{"compound": "gas-phase abstraction Cu(P(CH3)3)Cp + CH3 → Cu(P(CH2)(CH3)2)Cp + CH4", "method": "transition-state theory with Eckart tunneling on ωB97M-V//ωB97X-D3(BJ)", "remark": "not checked against measurements", "log10 per-collision reaction probability (HPL, 100 °C)": -10.1, "log10 per-collision reaction probability (HPL, 200 °C)": -9.1, "log10 per-collision reaction probability (HPL, 300 °C)": -8.3, "log10 per-collision reaction probability (HPL, 400 °C)": -7.7}
{"compound": "gas-phase CH3CH2I activation by MoBr4 through oxidative addition to yield Mo(C2H5)Br4I", "method": "transition-state theory with Eckart tunneling on ωB97M-V//ωB97X-D3(BJ) (ωB97X-V for some structures)", "remark": "this method missed its lab check on rates; spin-contaminated; needs a change of spin, so may be far slower; may be far slower at low pressure; a path in another spin may be far faster; backside and radical paths weren't searched", "log10 per-collision reaction probability (singlet PES, HPL, 100 °C)": -31.5, "log10 per-collision reaction probability (singlet PES, HPL, 200 °C)": -26.0, "log10 per-collision reaction probability (singlet PES, HPL, 300 °C)": -22.4, "log10 per-collision reaction probability (singlet PES, HPL, 400 °C)": -19.8}
{"compound": "protolysis reaction SnCl4(g) + (CH3)3CNH2(g) → Sn((CH3)3CNH)Cl3(g) + HCl(g)", "method": "transition-state theory with Eckart tunneling on ωB97M-V//ωB97X-D3(BJ)", "remark": "this method missed its lab check on rates", "log10 per-collision reaction probability (HPL, 100 °C)": -10.8, "log10 per-collision reaction probability (HPL, 200 °C)": -9.7, "log10 per-collision reaction probability (HPL, 300 °C)": -9.0, "log10 per-collision reaction probability (HPL, 400 °C)": -8.5}
{"compound": "gas-phase ligand exchange Ta((CH3)3CN)(N(CH3)2)3 + SiH2I2 → Ta((CH3)3CN)(N(CH3)2)2I + SiH2IN(CH3)2", "method": "transition-state theory with Eckart tunneling on ωB97M-V//ωB97X-D3(BJ)", "remark": "not checked against measurements; a far lower saddle may exist; overstated, as the saddle lies below the reactants", "log10 per-collision reaction probability (HPL, 100 °C)": -5.4, "log10 per-collision reaction probability (HPL, 200 °C)": -5.9, "log10 per-collision reaction probability (HPL, 300 °C)": -6.1, "log10 per-collision reaction probability (HPL, 400 °C)": -6.3}
{"compound": "protolysis reaction HfF4(g) + CH3CH(CH3)OH(g) → Hf(CH3CH(CH3)O)F3(g) + HF(g)", "method": "transition-state theory with Eckart tunneling on ωB97M-V//ωB97X-D3(BJ)", "remark": "this method missed its lab check on rates; overstated, as the saddle lies below the reactants", "log10 per-collision reaction probability (HPL, 100 °C)": -4.2, "log10 per-collision reaction probability (HPL, 200 °C)": -4.3, "log10 per-collision reaction probability (HPL, 300 °C)": -4.5, "log10 per-collision reaction probability (HPL, 400 °C)": -4.7}
{"compound": "gas-phase oxidative addition Ir(MeCp) + H2S → IrH(MeCp)(SH)", "method": "transition-state theory with Eckart tunneling on ωB97M-V//ωB97X-D3(BJ)", "remark": "this method missed its lab check on rates; in ωB97M-V at 300 °C it's limited by collisions, so only an upper bound; needs a change of spin, so may be far slower; overstated, as the saddle lies below the reactants; may be far slower at low pressure; strong spin-orbit coupling is left out", "triplet-channel log_10(reaction probability per collision) at 100 °C and p → ∞": 0.0, "triplet-channel log_10(reaction probability per collision) at 200 °C and p → ∞": 0.0, "triplet-channel log_10(reaction probability per collision) at 300 °C and p → ∞": 0.0, "triplet-channel log_10(reaction probability per collision) at 400 °C and p → ∞": 0.0}
{"compound": "gas-phase silylation Rh(EtCp)(cod) + SiH4 → Rh(SiH3)(cod) + EtCpH", "system": "EtCpH: 1-ethylcyclopentadiene, cod: 1,5-cyclooctadiene", "method": "transition-state theory with Eckart tunneling on ωB97M-V//ωB97X-D3(BJ)", "remark": "not checked against measurements; part of the path wasn't followed, so the barrier may be higher; a lower saddle may exist", "log10 per-collision reaction probability (HPL, 100 °C)": -24.5, "log10 per-collision reaction probability (HPL, 200 °C)": -20.1, "log10 per-collision reaction probability (HPL, 300 °C)": -17.2, "log10 per-collision reaction probability (HPL, 400 °C)": -15.2}
{"compound": "gas-phase abstraction Cu(P(CH3)3)(acac) + O → Cu(P(CH2)(CH3)2)(acac) + OH", "system": "acac: acetylacetonate", "method": "transition-state theory with Eckart tunneling on ωB97M-V//ωB97X-D3(BJ)", "remark": "not checked against measurements; in ωB97M-V at 300 °C it's limited by collisions, so only an upper bound; overstated, as the saddle lies below the reactants; the pair may be trapped as a complex", "log10 per-collision reaction probability (HPL, 100 °C)": 0.0, "log10 per-collision reaction probability (HPL, 200 °C)": 0.0, "log10 per-collision reaction probability (HPL, 300 °C)": 0.0, "log10 per-collision reaction probability (HPL, 400 °C)": 0.0}
{"compound": "Nb(CH2)(CH3)2Cl2 + OH abstraction channel of the gas-phase O + Nb(CH3)3Cl2 reaction", "method": "transition-state theory with Eckart tunneling on ωB97M-V//ωB97X-D3(BJ)", "remark": "not checked against measurements; the pair may be trapped as a complex", "log10 per-collision reaction probability (HPL, 100 °C)": -3.8, "log10 per-collision reaction probability (HPL, 200 °C)": -3.5, "log10 per-collision reaction probability (HPL, 300 °C)": -3.2, "log10 per-collision reaction probability (HPL, 400 °C)": -3.0}
{"compound": "gas-phase proton-transfer reaction SiH(CH3)(NH2)2 + NH3 → SiH(NH2)3 + CH4", "method": "transition-state theory with Eckart tunneling on ωB97M-V//ωB97X-D3(BJ)", "remark": "this method missed its lab check on rates", "log10 per-collision reaction probability (HPL, 100 °C)": -28.4, "log10 per-collision reaction probability (HPL, 200 °C)": -23.7, "log10 per-collision reaction probability (HPL, 300 °C)": -20.6, "log10 per-collision reaction probability (HPL, 400 °C)": -18.3}
{"compound": "gas-phase formation of WH(CH3)5 and CH3SiH2SiH3 from W(CH3)6 and Si2H6 via ligand exchange", "method": "transition-state theory with Eckart tunneling on ωB97M-V//ωB97X-D3(BJ)", "remark": "not checked against measurements", "log10 per-collision reaction probability (HPL, 100 °C)": -15.2, "log10 per-collision reaction probability (HPL, 200 °C)": -13.4, "log10 per-collision reaction probability (HPL, 300 °C)": -12.3, "log10 per-collision reaction probability (HPL, 400 °C)": -11.4}
{"compound": "the gas-phase ligand exchange AlF3 + Si(CH3)3(N(CH3)2) → Al(N(CH3)2)F2 + SiF(CH3)3", "method": "transition-state theory with Eckart tunneling on ωB97M-V//ωB97X-D3(BJ)", "remark": "not checked against measurements; overstated, as the saddle lies below the reactants; the pair may be trapped as a complex", "log10 per-collision reaction probability (HPL, 100 °C)": -0.1, "log10 per-collision reaction probability (HPL, 200 °C)": -1.1, "log10 per-collision reaction probability (HPL, 300 °C)": -2.0, "log10 per-collision reaction probability (HPL, 400 °C)": -2.6}
{"compound": "the gas-phase protolysis SiBr4 + CH3CH2OH → SiBr3OCH2CH3 + HBr", "method": "transition-state theory with Eckart tunneling on ωB97M-V//ωB97X-D3(BJ)", "remark": "this method missed its lab check on rates; part of the path wasn't followed, so the barrier may be higher", "log10 per-collision reaction probability (HPL, 100 °C)": -12.7, "log10 per-collision reaction probability (HPL, 200 °C)": -11.3, "log10 per-collision reaction probability (HPL, 300 °C)": -10.3, "log10 per-collision reaction probability (HPL, 400 °C)": -9.6}
{"compound": "gas-phase formation of SnH3Cl and BH2Cl from SnH2Cl2 and BH3 via ligand exchange", "method": "transition-state theory with Eckart tunneling on ωB97M-V//ωB97X-D3(BJ)", "remark": "not checked against measurements; overstated, as the saddle lies below the reactants", "log10 per-collision reaction probability (HPL, 100 °C)": -4.9, "log10 per-collision reaction probability (HPL, 200 °C)": -4.7, "log10 per-collision reaction probability (HPL, 300 °C)": -4.6, "log10 per-collision reaction probability (HPL, 400 °C)": -4.5}
{"compound": "gas-phase insertion Pt(MeCp)(CH3)3 + GeH2 → Pt(GeH2CH3)(MeCp)(CH3)2", "method": "transition-state theory with Eckart tunneling on ωB97M-V//ωB97X-D3(BJ)", "remark": "this method missed its lab check on rates; part of the path wasn't followed, so the barrier may be higher; overstated, as the saddle lies below the reactants; may be far slower at low pressure", "log10 per-collision reaction probability (HPL, 100 °C)": -5.1, "log10 per-collision reaction probability (HPL, 200 °C)": -5.0, "log10 per-collision reaction probability (HPL, 300 °C)": -5.0, "log10 per-collision reaction probability (HPL, 400 °C)": -4.9}
{"compound": "the gas-phase ligand exchange Cu(iPr-amd) + SiH2Cl2 → CuH + SiHCl2N(C(CH3)(NCH(CH3)2))(CH(CH3)2)", "system": "iPr-amd: N,N'-diisopropylacetamidinate", "method": "transition-state theory with Eckart tunneling on ωB97M-V//ωB97X-D3(BJ)", "remark": "not checked against measurements; overstated, as the saddle lies below the reactants", "log10 per-collision reaction probability (HPL, 100 °C)": -6.3, "log10 per-collision reaction probability (HPL, 200 °C)": -6.4, "log10 per-collision reaction probability (HPL, 300 °C)": -6.5, "log10 per-collision reaction probability (HPL, 400 °C)": -6.5}
{"compound": "gas-phase protolysis Ir(MeCp)(cod) + N2H4 → Ir(NH2NH)(cod) + MeCpH", "system": "MeCpH: 1-methylcyclopentadiene, cod: 1,5-cyclooctadiene", "method": "transition-state theory with Eckart tunneling on ωB97M-V//ωB97X-D3(BJ)", "remark": "this method missed its lab check on rates", "log10 per-collision reaction probability (HPL, 100 °C)": -25.3, "log10 per-collision reaction probability (HPL, 200 °C)": -21.1, "log10 per-collision reaction probability (HPL, 300 °C)": -18.4, "log10 per-collision reaction probability (HPL, 400 °C)": -16.5}
{"compound": "the gas-phase ligand exchange SiCl(CH3)3 + GeH4 → SiHCl(CH3)2 + GeH3CH3", "method": "transition-state theory with Eckart tunneling on ωB97M-V//ωB97X-D3(BJ)", "remark": "not checked against measurements", "log10 per-collision reaction probability (HPL, 100 °C)": -48.9, "log10 per-collision reaction probability (HPL, 200 °C)": -39.5, "log10 per-collision reaction probability (HPL, 300 °C)": -33.4, "log10 per-collision reaction probability (HPL, 400 °C)": -29.1}
{"compound": "reaction AlH(CH3)2 + (CH3)3CNH2 → AlH((CH3)3CNH)(CH3) + CH4 in the gas phase", "method": "transition-state theory with Eckart tunneling on ωB97M-V//ωB97X-D3(BJ)", "remark": "this method missed its lab check on rates", "log10 per-collision reaction probability (HPL, 100 °C)": -7.9, "log10 per-collision reaction probability (HPL, 200 °C)": -7.6, "log10 per-collision reaction probability (HPL, 300 °C)": -7.3, "log10 per-collision reaction probability (HPL, 400 °C)": -7.1}
{"compound": "gas-phase formation of Al(CH3)BrCl and BBr2CH3 from Al(CH3)2Cl and BBr3 via ligand exchange", "method": "transition-state theory with Eckart tunneling on ωB97M-V//ωB97X-D3(BJ)", "remark": "not checked against measurements", "log10 per-collision reaction probability (HPL, 100 °C)": -7.8, "log10 per-collision reaction probability (HPL, 200 °C)": -7.5, "log10 per-collision reaction probability (HPL, 300 °C)": -7.2, "log10 per-collision reaction probability (HPL, 400 °C)": -7.0}
{"compound": "gas-phase proton-transfer reaction TaCl5 + HBr → TaBrCl4 + HCl", "method": "transition-state theory with Eckart tunneling on ωB97M-V//ωB97X-D3(BJ)", "remark": "this method missed its lab check on rates", "log10 per-collision reaction probability (HPL, 100 °C)": -6.8, "log10 per-collision reaction probability (HPL, 200 °C)": -6.1, "log10 per-collision reaction probability (HPL, 300 °C)": -5.7, "log10 per-collision reaction probability (HPL, 400 °C)": -5.3}
{"compound": "the gas-phase ligand exchange TaBr5 + Al(N(CH3)2)3 → Ta(N(CH3)2)Br4 + Al(N(CH3)2)2Br", "method": "transition-state theory with Eckart tunneling on ωB97M-V//ωB97X-D3(BJ)", "remark": "not checked against measurements; in ωB97M-V at 300 °C it's limited by collisions, so only an upper bound; overstated, as the saddle lies below the reactants", "log10 per-collision reaction probability (HPL, 100 °C)": 0.0, "log10 per-collision reaction probability (HPL, 200 °C)": 0.0, "log10 per-collision reaction probability (HPL, 300 °C)": 0.0, "log10 per-collision reaction probability (HPL, 400 °C)": -0.2}
{"compound": "the gas-phase abstraction Cu(Me-amd) + Cl → Cu(CH3NC(CH2)NCH3) + HCl", "system": "Me-amd: N,N'-dimethylacetamidinate", "method": "transition-state theory with Eckart tunneling on ωB97M-V//ωB97X-D3(BJ)", "remark": "not checked against measurements; the pair may be trapped as a complex", "log10 per-collision reaction probability (HPL, 100 °C)": -1.2, "log10 per-collision reaction probability (HPL, 200 °C)": -1.5, "log10 per-collision reaction probability (HPL, 300 °C)": -1.7, "log10 per-collision reaction probability (HPL, 400 °C)": -1.8}
{"compound": "the gas-phase abstraction IrH(CO)4 + NH2 → Ir(CO)4 + NH3", "method": "transition-state theory with Eckart tunneling on ωB97M-V//ωB97X-D3(BJ)", "remark": "not checked against measurements; overstated, as the saddle lies below the reactants; strong spin-orbit coupling is left out", "log10 per-collision reaction probability (HPL, 100 °C)": -4.0, "log10 per-collision reaction probability (HPL, 200 °C)": -3.9, "log10 per-collision reaction probability (HPL, 300 °C)": -3.9, "log10 per-collision reaction probability (HPL, 400 °C)": -3.8}